Simulation summary

compound & symmetry & case & method & remark & result \\
\hline
near-interface N–H complex (N on the Si site) in Si₂N₂O/Si(001) & - & 3.9 Å into the Si from interface 1 & HISS & one site in one model; an unsure charge correction; not checked against measurements & H binding energy at fixed charge state q = +1 (free-atom reference, positive = bound) 5.60 eV; binding energy relative to an isolated H atom with the Fermi level at the Si valence band maximum (positive = bound) 5.52 eV; hydrogen binding energy referenced to the free atom for a Fermi level in the middle of the silicon band gap (positive when bound) 4.58 eV \\
otherwise H-passivated (110) surface of Si & - & band of the rock of BH2 bonded to two Ge (mixed with the twist of BH2 bonded to two Ge; one mode per cell) at the reacting site after the step B2H6(g) → BH3* + BH3(g) (at two bonded surface atoms (bare Ge and bare Ge)), 1.3 nm² cell & rev-vdW-DF2 & not checked against measurements; the product may have lower forms & IR intensity per cell with the field normal to the surface 0.4 km/mol \\
2H-WSe2 (P63/mmc) with Cl on 2.08% of the Se sites (6.7×10²⁰ cm⁻³) & - & bulk layered crystal, periodic array of neutral dopants, at the undoped r2SCAN+rVV10 lattice, no spin-orbit coupling & TASK on r2SCAN+rVV10 geometries & the same calculation in HSE06 missed its lab check & theoretical change in the gap between the host-like VBM and CBM on doping -0.027 eV \\
loss of one H atom from adsorbed CH₃CHC to the Pt(111) surface, leaving CH₂CHC* and H* & - & - & harmonic transition-state theory on r2SCAN+rVV10//rev-vdW-DF2 & the same calculation in rev-vdW-DF2 missed its lab check on barriers & log10 k_fwd (s⁻¹) at 200 °C 3.4; log10 k_fwd (s⁻¹) at 300 °C 5.1; log10 k_fwd (s⁻¹) at 400 °C 6.3; log₁₀(k_−1/s⁻¹), reverse step, per site with θ = 1 for each reacting adsorbate, T = 300 °C 4.7 \\
β-Si₃N₄(0001) surface with 6.0 OH/nm² and 6.0 NH/nm² & - & ordered monolayer of the silanetriol C11H24O3Si (O-H* + R-Si(OH)3 → O-Si(OH)2R* + H2O, R = undec-10-enyl) & r2SCAN+rVV10 on rev-vdW-DF2 geometries & this kind of calculation missed its lab check; the silanes aren't cross-linked & grafting density σ with the lower energy per molecule (tested at 2 and 4) 2.00 molecules/nm² \\
the second transition state in the aqueous cleavage of the Si-N bond of Si(NHSiH3)(NH2)2-NHSiH3 (a cluster model of silicon nitride) by HF2⁻ with NH4⁺ & - & 3 further explicit waters, etchant at 1 mol/L, its parts already together, associative path; at this point: H transfer & B3LYP-D4/C-PCM & - & Si(central)–N(leaving) bond length 1.732 angstrom; modulus of the imaginary frequency ωi 1094 cm⁻¹ \\
an N vacancy with added F near the interface of Si3N4 on Si(001) & - & 0.3 Å into the amorphous Si3N4 from interface 1 & hybrid DFT (HSE06) & one site in one model; the defect moves or rebonds away from this site; includes a wider rearrangement of the stack; its depth differs with its charge; not checked against measurements & energy gained by binding F, relative to interstitial F 4.5 Å into a-Si₃N₄, for EF at the centre of the Si gap 3.52 eV; binding energy of F relative to an interstitial F 4.5 Å into the amorphous Si₃N₄, EF at the conduction-band minimum of Si (positive = bound) 2.40 eV \\
amorphous multicomponent oxide with In, Ga and Zn cations in a mole ratio of 5:1:3 & - & 14 non-hydroxyl O atoms (those within 4 Å of the defect) at two interstitial H from a split H2 (charge 0; as one H on metal and a hydroxyl; the metals nearest to either H are Zn at 1.7 Å, Zn at 2.0 Å, In at 2.5 Å, In at 2.6 Å and In at 2.6 Å) & DFT (r2SCAN) & not checked against measurements; a learned potential made the glass & mean O 1s binding energy shift in the initial-state approximation, relative to the same atoms without the defect -0.02 eV \\
m-HfO₂ & - & V_O-Ti_Hf, in its lowest form at each charge & DD-r2SCAN & not checked against measurements & E(+2/+1) - E_VBM 3.42 eV; pressure coefficient of ε(+2/+1) − EV 14 meV/GPa; pressure derivative of the (+2/+1) level depth below the conduction-band minimum -6 meV/GPa \\
TS1 for Si–O cleavage by HF in the SiO₂ cluster model Si(OH)₃-OSi(OH)₃ in aqueous solution & - & 1 further explicit water, etchant at 1 mol/L, associative path; at this point: Si-F forms and H transfer & B3LYP-D4/C-PCM & - & Si(central)–O(leaving) bond length 1.662 angstrom; modulus of the imaginary frequency ωi 211 cm⁻¹; d(Si–F) of the forming bond 2.073 angstrom; forming bond–leaving group bond angle 83 deg \\
rutile SnO2 & P42/mnm & Rh on Sn's site, net spin 2 μB at charge +1 and 1 μB at charge 0 & DD-r2SCAN + one-dimensional multiphonon theory with HSE06 coupling & other routes probably dominate; depends on where the coupling is taken; such values missed their lab check badly, and real capture can be far faster & direct nonradiative multiphonon hole capture cross section at T = 300 K, initial charge state 0 1.3e-21 cm² \\
the reaction TiCl2* → TiCl* + Cl* on Si/Ti-terminated Ti5Si3(0001) & - & - & optB88-vdW//rev-vdW-DF2 & this method puts whole depositions too far uphill; the program warned about an electronic state & ΔrE for separately adsorbed species -0.47 eV \\
decomposition of adsorbed Cu(CH₃CH(CH₂)CH₃) to Cu* plus CH₃CH(CH₂)CH₃* on the θ-CuAl₂(101) surface terminated by Al and Cu & - & - & harmonic transition-state theory on optB88-vdW//rev-vdW-DF2 & the same calculation in rev-vdW-DF2 missed its lab check on barriers; a bond is so stretched that an adsorbate may be little more than its pieces; the surface itself rearranges; only an estimate, as no saddle converged & log10 k_fwd (s⁻¹) at 200 °C 13.0; log10 k_fwd (s⁻¹) at 300 °C 12.9; log10 k_fwd (s⁻¹) at 400 °C 12.8 \\
MFM capacitor at 0 V (ferroelectric: tetragonal P4mm PbZr₀.₅Ti₀.₅O₃ (001), both electrodes: Ni (001)) & - & 17 cation planes thick, ending in PbO, ordered alloy, fcc Ni strained to fit the film, single domain & RPBE on r2SCAN+rVV10 geometries & the same calculation in r2SCAN+rVV10 missed its lab check; an interface reacted; includes any change in the interface's bonding & n-type SBH difference between polarization states (away from minus toward the electrode) 0.17 eV \\
reaction Ru(cymene)(chd)* → Ru(chd)* + cymene* on Ru(0001) precovered with 5.0 H per nm² & - & 1.59 nm² cell, chd: 1,3-cyclohexadiene, cymene: p-cymene & RPBE//rev-vdW-DF2 & the search may have missed a lower arrangement of the layer; any barrier to entering the layer is left out; DFT didn't follow the whole path & apparent activation energy relative to the gas-phase reactant 2.20 eV \\
a-InGaZnO₄ with 6.9 surface OH sites per nm² & - & band of the antisymmetric W-F stretch of F bonded to W (one mode per cell) at the reacting site before the step O-H* + O-WF5* → (O)2WF4* + HF (earlier: WF6 binds at O-H and loses F as HF), 1.2 nm² cell & r2SCAN+rVV10 & one small patch, and a learned potential made the glass & mean internuclear distance r of the bonds taking part in the stretch 1.909 angstrom; axial component of the bond's Cartesian interatomic force constant 17.3 eV/Å²; participation of the named motion in the band 70 % \\
alpha-GaN & - & P_N-Fe_Ga, charge +1, spin 2, about C3v symmetry, nucleus: Ga with 3 N at 1.92 to 1.93 Å and 1 P at 2.26 Å, 3.71 Å from the atom with the most spin, mean of 3 alike & r2SCAN on HSE06 geometries & may be spin-contaminated & ⁶⁹Ga quadrupolar coupling constant CQ 17.4 MHz; spin density integrated over the atom's Voronoi cell 0.015 electrons \\
Si-O bond-breaking step in wet etching of SiO₂ (modeled by the SiF₃-OSiH₃ cluster) by liquid water & - & 6 further explicit waters, in pure water, associative path & ωB97M-V/SMD//B3LYP-D4 & this method missed its lab check; no saddle was found, so a constrained structure stands in for it & TS1 electronic energy relative to the free reactants (Si-O bond forms) -25.4 kJ mol⁻¹; ΔEel of TS3 relative to the separated reactants, Si-O cleavage and 2 H transfers -24.2 kJ mol⁻¹ \\
near-interfacial V_O defect with one S atom added, a-HfO₂ on a-SiO₂ & - & 0.3 Å into the amorphous HfO2 from interface 1 & hybrid DFT (HSE06) & one site in one model; this method missed its lab check & isotropic hyperfine coupling constant A_iso of the 33S nucleus with the most spin density, charge state +1 22.1 MHz \\
AlI adsorbed on (110)-oriented, Al/Rh-terminated RhAl after prior adsorption of 13.8 F atoms per nm² & - & 1.01 nm² cell & RPBE//rev-vdW-DF2 & the same calculation in rev-vdW-DF2 missed its lab check on clean surfaces; the surface itself rearranges; the layer rearranges into a lower form than its reference; an adsorbed state may be short-lived; may include a further rebuilding of the surface; the layer is metastable & Ead (negative = bound) -2.80 eV; E_ads − E_ads(clean surface), positive if weaker -0.11 eV \\
amorphous multicomponent oxide with In, Ga and Zn cations in a mole ratio of 3:1:2 & - & Zn atom (bonded to 4 O; 2.45 Å from the defect) at interstitial H (charge +1; as a hydroxyl; nearest metals Zn at 2.4 Å, Zn at 2.5 Å, Zn at 2.7 Å, Zn at 2.8 Å and Ga at 3.1 Å) & HSE06 on r2SCAN geometries & such values missed their lab check; a learned potential made the glass & ⁶⁷Zn quadrupolar coupling constant C_Q 23.9 MHz \\
amorphous GaZnO_x (Ga/Zn = 1/2) & - & O atom (bonded to 1 Ga and 2 Zn at 1.82 to 1.95 Å), defect-free, quenched sample 3 & DFT (r2SCAN) & such values missed their lab check; a learned potential made the glass & oxygen-17 quadrupolar coupling C_Q 5.43 MHz; quadrupole asymmetry parameter η 0.42 \\
hydrogen interstitial near the heterointerface of an amorphous HfO₂ film on amorphous Al₂O₃ & - & 5.8 Å into the amorphous HfO2 from interface 1, bonded to 1 O at charge +1, bonded to 3 Hf at charge -1 & DFT (r2SCAN) & one site in one model; a metastable level in HSE06; the H stays a proton, with its electrons on the stack's own atoms; its depth differs with its charge; the same calculation in HSE06 missed its lab check & E(0/-1) − EV, with EV of amorphous HfO₂ 2.61 eV \\
cyclo[C(CH₃)(SiI)CHCHCHCH]* → (MeCp)* + SiI* on the Si-terminated HfSi(210) surface (axes b < c < a) & - & - & harmonic transition-state theory on optB88-vdW//rev-vdW-DF2 & the same calculation in rev-vdW-DF2 missed its lab check on barriers & log10 k_fwd (s⁻¹) at 200 °C 7.3; log10 k_fwd (s⁻¹) at 300 °C 8.3; log10 k_fwd (s⁻¹) at 400 °C 9.0; log₁₀(k_−1/s⁻¹), reverse step, per site with θ = 1 for each reacting adsorbate, T = 300 °C 4.8 \\